When an isolated neutral N–Ca atom pair (μ < 0 if Ca is δ−, lowest-energy electronic solution found) is calculated with scalar-relativistic r²SCAN, the electric dipole moment at an internuclear distance of 0.35 Å is 2.00 D, the electric dipole moment at an internuclear distance of 0.4 Å is 0.75 D, the electric dipole moment at an internuclear distance of 0.45 Å is -0.53 D, the electric dipole moment at an internuclear distance of 0.6 Å is -1.41 D, the electric dipole moment at an internuclear distance of 0.7 Å is -1.86 D and the electric dipole moment at an internuclear distance of 0.8 Å is -0.44 D.
We ran transition-state theory on optB88-vdW//r²SCAN+rVV10 on (cyclopentadienyl)trimethoxohafnium adsorbed on a full inhibitor layer of butanethiol (bound by BuSH → C4H9* + S* + ½ H2; 2.7 per nm²), less one molecule per cell, on bare W(110) (1.48 nm² cell, gas at 10 Pa) (remark: not checked against measurements; with estimated vibrations) and found that its log₁₀ of the equilibrium fractional surface coverage of the undissociated molecule at 250 °C, reactions excluded is -4.2.
When the reaction H* → H(g) (desorption of a radical) at a surface C atom on H-covered 4H-SiC(000-1) (0.98 nm² surface cell) is calculated with RPBE//r²SCAN+rVV10 (remark: not checked against measurements), the E_des is 4.25 eV.
When the gas-phase reaction Hf(NMe2)3(OEt) → Hf(NMe2)3(OH) + C2H4 is calculated with CCSD(T)//PBE0-D3(BJ) (remark: not checked against measurements), the ΔH_rxn at 298 K is 59.8 kJ mol⁻¹.